Computed values

When a zinc atom occupying a silicon lattice site in 3C-SiC (space group F-43m, no. 216) (μ<sub>tot</sub>(q = 0) = 2 μB, μ<sub>tot</sub>(q = -1) = 1 μB) is calculated with HISS (remark: such barriers missed their lab check, and real ones can be far lower), the nonradiative electron capture barrier in the Marcus approximation, charge state 0 before capture is 1.05 eV and the Marcus-theory energy barrier to hole capture, initial charge -1 is 0.21 eV.